{"formula": "Cs₄Ca₄AsPSb₂", "sg": "Aem2, orthorhombic", "case": "at p = 1.5 GPa", "xc": "PBE0", "computed min. direct gap [eV]": 3.157}
{"formula": "Li2Al2SeTe3", "sg": "C2", "xc": "HSE06", "computed min. direct gap [eV]": 3.168}
{"formula": "BaSrBi4O12", "sg": "C2/m", "case": "-0.8% biaxial strain in the (001) plane", "xc": "PBEsol", "computed min. direct gap [eV]": 1.498}
{"formula": "C₁₆H₁₁BrO", "sg": "P2₁/c, monoclinic", "case": "at p = 2 GPa", "xc": "DD-r2SCANH", "computed min. direct gap [eV]": 3.455}
{"formula": "CuPN2", "sg": "I-42d", "case": "+2.4% biaxial strain in the (001) plane", "xc": "HSE06", "computed min. direct gap [eV]": 3.811, "median energy of optical transitions [eV]": 9.961, "strain energy Es [meV atom⁻¹]": 8.351, "avg. in-plane stress (+ = tension) [GPa]": 5.877}
{"formula": "In₄Ga₂Se₅S", "sg": "P3m1, trigonal", "case": "+2.4% strain along [1-100], no Poisson relaxation", "xc": "HSE06+D3", "remark": "doubtful: a control may not isolate what it is meant to, or may not be quite as described", "computed min. direct gap [eV]": 1.126, "reciprocal of the direction-averaged inverse hole effective mass [m₀]": 0.306}
{"formula": "Sr₂Ag₂ZrSe₄S", "sg": "Cm, monoclinic", "xc": "HSE06", "computed min. direct gap [eV]": 1.250}
{"formula": "LiIn₃P₂Te₂", "sg": "P-4m2, tetragonal", "xc": "vdW-DF3-opt1", "computed min. direct gap [eV]": 0.640}
{"formula": "Ag₂InF₅", "sg": "Cmcm, orthorhombic", "case": "(010)-plane biaxial strain: -1%", "xc": "GW (G0W0@HSE06)", "computed min. direct gap [eV]": 4.640}
{"formula": "Ba₂TlNbO₆", "sg": "I4/m, tetragonal", "xc": "HSE06", "computed min. direct gap [eV]": 3.873}
{"formula": "CsRbK₂Ca₄Sb₄", "sg": "I4mm, tetragonal", "xc": "mBJ", "computed min. direct gap [eV]": 2.180}
{"formula": "Ba₂Ca₂Sb₂Se", "sg": "I4/mmm, tetragonal", "xc": "PBEsol", "computed min. direct gap [eV]": 0.500}
{"formula": "Mg₃Al₂SiO₈", "sg": "Cm, monoclinic", "xc": "HSE06", "computed min. direct gap [eV]": 5.440}
{"formula": "NaBaHgBi", "sg": "F-43m, cubic", "xc": "B3LYP", "computed min. direct gap [eV]": 1.511}
{"formula": "C₁₂O₁₂Ru₄S₄", "sg": "I-43m, cubic", "case": "at p = 4.5 GPa", "xc": "DD-r2SCANH", "computed min. direct gap [eV]": 4.555}
{"formula": "CdSnZn2Te4", "sg": "I-4", "xc": "HSE06", "computed min. direct gap [eV]": 1.850}
{"formula": "MgCdZnSe₃", "sg": "P6₃mc, hexagonal", "case": "at p = 6 GPa", "xc": "r2SCAN", "computed min. direct gap [eV]": 1.843}
{"formula": "BeCaO₂", "sg": "I-42d, tetragonal", "xc": "DD-r2SCANH", "computed min. direct gap [eV]": 8.204}
{"formula": "CdZrN₂", "sg": "I4₁/amd, tetragonal", "case": "lattice fixed to that of MgZrN₂", "xc": "HSEsol", "computed min. direct gap [eV]": 2.764}
{"formula": "Ruddlesden-Popper strontium orthotitanate", "sg": "I4/mmm, tetragonal", "case": "(001)-plane biaxial strain: +1.5%", "xc": "r2SCANh", "computed min. direct gap [eV]": 3.344}
{"formula": "Ag2GeO3", "sg": "Imm2", "xc": "HSE06", "remark": "doubtful: it relaxed to a cell whose proportions differ from the given one's by over 8%", "computed min. direct gap [eV]": 1.459}
{"formula": "C₉H₇N₅", "sg": "P-1, triclinic", "case": "at p = 1.5 GPa", "xc": "HSE06+D3", "computed min. direct gap [eV]": 4.648}
{"formula": "C₁₀H₈I₂N₂Ni", "sg": "C2/c, monoclinic", "xc": "PBEsol", "computed min. direct gap [eV]": 1.060}
{"formula": "Zn₄SSe₂Te", "sg": "Pmm2, orthorhombic", "case": "at p = 1 GPa", "xc": "HSE06", "computed min. direct gap [eV]": 1.811}